First-principles data

## Ti-doped Σ27(115)[1-10] STGB in fcc Cu, one solute atom per 1.00 nm²
RPBE results
remark: the same calculation in r2SCAN missed its lab check
ΔE_seg for the most stable segregation site, bulk Cu substitutional reference (negative = attractive): -0.31 eV